bare Cu(100), ordered monolayer of the phosphonic acid C12H27O3P (R-PO(OH)2 → RPO3* + H2, R = dodecyl), 5.26 molecules per nm², 2 per cell
functional: rev-vdW-DF2
N_gauche in the tails: 0 per cell
avg. no. of bonds to substrate: 4.5 per molecule
avg. bond length, adsorbate O to substrate Cu: 2.02 Å

Ir (space group Fm3̄m), hop of a single Sb impurity into an adjacent Ir vacancy, jump vector (0, 0.5, 0.5) in fractional coordinates, jump length 2.72 Å
functional: r²SCAN + a wind-force scattering model
remark: this method missed its lab check; its sign is often wrong in transition metals
electron-wind parameter K = ρZ_wind for I ∥ jump vector, counted negative when the wind drives the atom along the electron flow: 81 uOhm cm

niobium-doped 2H-MoTe₂ (P63/mmc) at a doping level of 4.1×10²⁰ atoms/cm³ (3.12% Mo-site substitution), non-SOC calculation, bulk layered phase, ordered array of charge-neutral dopants, undoped lattice constants from r2SCAN+rVV10
functional: LAK on r²SCAN+rVV10 geometries
remark: not checked against measurements; the sampled k-points may miss some valleys
VBM position above EF: 0.082 eV
depth of the Fermi level below the CBM: 1.003 eV

zincite (ZnO), (N_O–Hᵢ) defect complex, charge +1, spin 1/2, about Cs symmetry, nucleus: O with 4 Zn at 1.89 to 2.00 Å, 3.21 Å from the atom with the most spin
functional: r²SCAN on HSE06 geometries
electric quadrupole interaction constant eQV_zz/h of O-17: -0.64 MHz
integrated spin magnetization in the atom's Voronoi volume: 0.048 electrons

abstraction reaction SiH₃N(CH₃)₂ + NH₂ → SiH₂N(CH₃)₂ + NH₃ in the gas phase
functional: ωB97X-D3(BJ)
length of the reacting Si–H bond in the first reactant: 1.49 Å
Mayer bond index for the Si-H bond that reacts in the first reactant: 0.95
q_Hirshfeld(Si) in the first reactant: 0.34 e

layer of (CH₃)₃CN adsorbed on the silicon-terminated (101̄1) face of hexagonal-phase MoSi₂, surface cell area 1.78 nm²
functional: rev-vdW-DF2
remark: not checked against measurements
average formation energy ΔE_form per adsorbed species at 3.9 adsorbates/nm², with gaseous CH₄, NH₃ and H₂ as references: 2.27 eV

free-standing (01-11) film of 2 cation layers cut from hexagonal (P-3m1) La2O3, indices defined for lattice constants 3.9, 3.9, 6.1 Å, nothing adsorbed
functional: LDA on r²SCAN+rVV10 geometries
remark: not checked against measurements
γ_surf (mean of both faces): 0.82 J m-2
energy relative to the bulk hexagonal (P-3m1) phase: 701.9 meV per cation
magnitude of the vacuum-level offset between the two faces: 0.00 eV

gaseous Se(iPr)Cl
functional: PBE0-D3(BJ)
Se-C bond distance, center to ligand: 1.961 Å
Se-Cl bond distance, center to ligand: 2.166 Å
intrinsic atomic orbital charge on the central Se: 0.23 e
q_Bader(Se), central atom: 0.35 e

Si₂N₂O (space group Cmc2₁), C_N, charge -1, C1 symmetry, atom: the defect's C, with 3 Si as neighbours
functional: HSE06 at r²SCAN's lattice
highest single-atom vibrational wavenumber with all other atoms frozen: 1045 cm⁻¹

amorphous In-Ga-Zn oxide (In:Ga:Zn = 1:3:2), O atom (neighbours Ga at 1.82 Å (which has 4 O), Zn at 1.89 Å (4 O), In at 2.10 Å (5 O); 2.66 Å from the defect) at interstitial H (charge -1; as H on metal; nearest metals Zn at 1.8 Å, In at 1.9 Å, Ga at 2.7 Å, In at 3.2 Å and Ga at 3.2 Å)
functional: HSE06 on r²SCAN geometries
remark: such values missed their lab check; a learned potential made the glass; usually not the lowest form at this charge
C_Q (e²qQ/h) of ¹⁷O: 5.50 MHz
quadrupolar asymmetry: 0.53

hydroxylated α-cristobalite SiO₂(101) with 4.9 single silanols per nm², reaction O-WF5* + BEt3 → O-WEtF4* + BEt2F (ligand swap with a co-reactant; following O-H* + WF6 → O-WF5* + HF; the grafted W is bonded to one O of the surface), 1.63 nm² surface cell
functional: rev-vdW-DF2//r²SCAN+rVV10
remark: not checked against measurements
adsorption energy prior to reaction, negative for binding: -0.49 eV
energy of the separated products relative to the separated reactants: 0.16 eV
reaction energy at the most stable site found, from separated reactants to separated products: 0.01 eV
energy of the adsorbed products relative to the separated reactants, before desorption: -0.15 eV
E_des of the gaseous product: 0.32 eV

Ge-for-Mo substitution in a freestanding 2H-phase MoTe₂ monolayer
functional: HSE06 hybrid DFT
remark: the spin is unsure; such sites, shapes and spins missed their lab check
total magnetic moment (spin only) in charge state +1: 3 Bohr magnetons
total magnetic moment (spin only) in charge state 0: 2 Bohr magnetons

H-covered Si(001)-2×1, strained by +1.5% in its plane, reaction Sn (second layer) + Si (top layer) → Sn (top layer) + Si (second layer) (direct exchange between the top two layers; the two bonded atoms swap places directly, with no adatom or vacancy to help), 2.44 nm² cell
functional: transition-state theory on r²SCAN+rVV10
remark: not checked against measurements
log10(k/s⁻¹) at 400 °C: -7.7
log10(k/s⁻¹) at 600 °C: -2.6
log10(k/s⁻¹) at 800 °C: 0.6
log10(k/s⁻¹) at 1000 °C: 2.7

single oxygen vacancy co-decorated with H and F near the amorphous Al₂O₃/amorphous InGaZnO₄ heterointerface, at a depth of 0.6 Å in amorphous Al₂O₃ from interface 1
functional: HISS
remark: one site in one model; a lower structure may be missing; not checked against measurements
passivation energy relative to H₂ and F₂ molecular reservoirs (negative = exothermic), EF at midgap of amorphous InGaZnO₄: -5.06 eV
passivation reaction energy (negative if exothermic) from HF (Fermi level at mid-gap of amorphous InGaZnO4): -2.02 eV

Ba₃Al₅ (space group P6₃/mmc), r2SCAN-relaxed structure
functional: DFT (PBEsol)
(ρ₀λ)_a, constant mean free path: 43.2 ×10⁻¹⁶ Ω m²
c-axis ρ₀λ figure of merit in the constant-mean-free-path approximation: 24.5 ×10⁻¹⁶ Ω m²
resistivity times electron mean free path (same λ for all states, from the directional mean of the conductivity): 34.5 ×10⁻¹⁶ Ω m²

(001) CuCl₂, reaction Cu(N2H4)2* + 2 Cl* → Cu vacancy + CuCl2(N2H4)2(g) at a top Cu atom (originally bonded to 4 Cl), 1.67 nm² surface cell
functional: HSE06-D3(BJ)//r²SCAN+rVV10
remark: not checked against measurements; a lower magnetic state may exist; a state may be metastable; its electronic state is in doubt
energy required for desorption of the etch product: 2.90 eV

gas-phase ligand exchange between NbBr₅ and Si₂H₆ to form NbHBr₄ and SiH₃SiH₂Br
functional: PBE0-D3(BJ)//ωB97X-D3(BJ)
remark: not checked against measurements
singlet TS enthalpy relative to isolated reactants (T = 298 K): 50.6 kJ/mol

ZnF* → Zn* + F* on W(110)
functional: harmonic transition-state theory on rev-vdW-DF2
remark: this method missed its lab check on barriers
log10(k1/s⁻¹), forward step, T = 200 °C: 12.1
log10(k1/s⁻¹), forward step, T = 300 °C: 12.2
log10(k1/s⁻¹), forward step, T = 400 °C: 12.2
log₁₀(k_−1/s⁻¹), reverse step, per site with θ = 1 for each reacting adsorbate, T = 300 °C: 9.9

hydrogenated amorphous silicon nitride (SiN:H) with 20% H (modelled as Si44N62H26), reaction Si-H + HBr → Si-Br + H2 of one molecule with one Si-H bond, lowest found in a search over such bonds
functional: r²SCAN+rVV10
remark: this method missed its lab check on reaction energies; the glass is a bond-switching model
ΔEr (free gas + empty glass → reacted glass + free gaseous byproduct, < 0 if favorable): -1.20 eV

diamond cubic Si (space group Fd3̄m), (V_Si–V_Si) defect complex, charge -1, spin 1/2, about Cs symmetry, nucleus: Si with 4 Si at 2.36 Å, 9.69 Å from the atom with the most spin
functional: HSE06 hybrid DFT
remark: the ground state is unsure; may not be the lowest state of this charge; may be spin-contaminated; not the lowest state that a search found; the isotropic part lacks core polarization
weakest principal silicon-29 hyperfine coupling: 19.8 MHz
middle principal silicon-29 HFC value by magnitude: 20.8 MHz
largest-magnitude principal value of the ²⁹Si hyperfine tensor: 32.6 MHz

an O vacancy near the interface of Al2O3 on 4H-SiC(0001), 3.1 Å into the amorphous Al2O3 from interface 2, the C face, (000-1), of 4H-SiC against Al2O3, at a site bonded to 3 Al
functional: HSE06 hybrid DFT
remark: one site in one model; a lower structure may be missing; this method missed its lab check; includes rebonding
optical transition level for charge +2 → +1 above EV of 4H-SiC: 2.84 eV
reorganization energy in the final charge state, q = +2 → +1: 1.82 eV
optical transition level for charge +1 → +2 above EV of 4H-SiC: -0.05 eV
reorganization energy in the final charge state, q = +1 → +2: 1.07 eV
configuration coordinate displacement ΔQ for the +2/+1 transition: 4.4 amu^½ Å

β-Ga2O3 (space group C2/m), Cu on Ga's site, octahedral Ga site, neutral, 2 unpaired electrons, 1e20 defects/cm³, averaged over directions
functional: HSE06 (partly with r²SCAN force constants) + T-matrix and Boltzmann transport
remark: the same calculation in r2SCAN missed its lab check; leaves out scattering by the defect's spin or reorientation
lattice thermal conductivity κL at 300 K in the mass-only approximation for defect scattering: 16.2 W/m-K
lattice thermal conductivity at 300 K with defect scattering from force-constant changes only: 15.9 W/m-K

reaction TeCl(NCO)⁺(g) → TeCl⁺(g) + NCO(g)
functional: ωB97M-V//ωB97X-D3(BJ)
remark: not checked against measurements
ΔE_diss(0 K): 2.66 eV

pristine TiN(100), I atom (bonded to C, and to Ti of the surface) of intact adsorbed EtI, adsorbed at an areal density of 0.86/nm²
functional: r²SCAN ΔSCF on r²SCAN+rVV10 geometries
remark: not checked against measurements
core-level I 3d5/2 binding-energy shift (relative to I bonded to C in gaseous EtI, after adding the adsorbate-free surface's work function): -2.84 eV
initial-state part of the I 3d5/2 shift (relative to I bonded to C in gaseous EtI, after adding the adsorbate-free surface's work function): 0.58 eV
final-state (screening) part of the I 3d5/2 shift (relative to I bonded to C in gaseous EtI, after adding the adsorbate-free surface's work function): -3.42 eV

wurtzite-type GaN with lithium substituted on 2.08% and titanium on 4.17% of the cation sites, unstressed, disorder represented by a single Ga₄₅Ti₂LiN₄₈ quasirandom cell
functional: r²SCAN+rVV10
mean in-plane Born effective charge of Ga (plane normal to c): 2.66 e
mean Born effective charge of gallium parallel to the c axis: 2.79 e
mean in-plane Born effective charge of Ti (plane normal to c): 3.35 e
mean Born effective charge of titanium parallel to the c axis: 3.77 e
mean in-plane Born effective charge of Li (plane normal to c): 0.94 e
mean Born effective charge of lithium parallel to the c axis: 1.03 e

InAs (F-43m) with Mg on 1.56% of the In sites (2.8×10²⁰ cm⁻³), periodic array of neutral dopants, at the undoped r2SCAN+rVV10 lattice, no spin-orbit coupling
functional: TASK on r²SCAN geometries
remark: the same calculation in HSE06 missed its lab check
increase in the optical absorption threshold energy: 0.281 eV
free-hole optical mass m_opt: 0.462 m_0
bare plasma energy: 0.911 eV

gas-phase reaction CH3NCHC(CH2)OH → CH2C(OH)CHN + CH3
functional: ωB97M-V//PBE0-D3(BJ)
ΔHr(T = 298 K): 335.6 kJ/mol

single Re adatom on a free-standing pristine 1T-PtSe₂ monolayer, at the transition state for crossing the sheet
functional: r²SCAN+rVV10
ΔE_def(sheet): 5.36 eV

amorphous indium gallium zinc oxide with an atomic ratio of In:Ga:Zn = 1:3:6, O atom (bonded to 4 Zn at 1.91 to 2.02 Å), defect-free quenched configuration #3
functional: r2SCAN meta-GGA
remark: such values missed their lab check; a learned potential made the glass
C_Q (e²qQ/h) of ¹⁷O: -1.80 MHz
quadrupolar asymmetry: 0.36

pre-reaction complex of the gas-phase protolysis TiCl₄ + (CH₃)₂NNH₂ → Ti(CH₃N(CH₃)NH)Cl₃ + HCl, singlet spin state
functional: ωB97X-D3(BJ)
S − S(separated reactants) at 298 K and 1 bar: -179.5 J/(mol K)
Hirshfeld partial charge summed over the first reactant's atoms: -0.20 e

the gas-phase dissociative electron attachment e⁻ + YBr → Y + Br⁻
functional: B2GP-PLYP-D3(BJ)//ωB97X-D3(BJ)
remark: not checked against measurements; an atom's spin-orbit lowering may be too small
thermodynamic energy threshold E_thr at 0 K: 1.43 eV

isolated P⁰–Bi⁰ atom pair, state: lowest found, energy reference: free atoms
functional: scalar-relativistic ωB97M-V
remark: not checked against measurements
two-body interaction energy at 0.3 Å separation: 7385.3 eV
two-body interaction energy at 0.35 Å separation: 5000.7 eV
two-body interaction energy at 0.4 Å separation: 3495.5 eV
two-body interaction energy at 0.45 Å separation: 2498.1 eV
two-body interaction energy at 0.5 Å separation: 1827.7 eV
two-body interaction energy at 0.6 Å separation: 1044.5 eV